Computed values

InAlPSb (Pmmm) | mBEEF (remark: doubtful) | Fermi-surface average of vF 8.893 10⁵ m/s
WC-type ZrTe, +3% uniaxial strain parallel to [1-100] | AM05 | Fermi-surface average of vF 2.571 10⁵ m/s
Ni2CuGa (P4/mmm), fixed Ni2CuSn cell | SCAN+rVV10 (remark: doubtful) | Fermi-surface average of vF 3.117 10⁵ m/s
In2NAs (R3m), fixed In2NSb cell | PBEsol (remark: doubtful) | Fermi-surface average of vF 4.070 10⁵ m/s
RuGe (P6_3/mmc), optimized from the NiAs prototype | PBEsol (remark: doubtful) | Fermi-surface average of vF 2.000 10⁵ m/s
3R-NbS2 (R3m), +3% uniaxial strain along [11-20] | r²SCAN+D3(BJ) | Fermi-surface average of vF 2.197 10⁵ m/s | total energy per atom referenced to zero strain 7.896 meV per atom | uniaxial stress (tension positive) 4.274 GPa
HfZr2In (P4/mmm) | r2SCAN (remark: doubtful) | Fermi-surface average of vF 2.998 10⁵ m/s
WCo2Pt (P4/mmm) | rSCAN | Fermi-surface average of vF 2.204 10⁵ m/s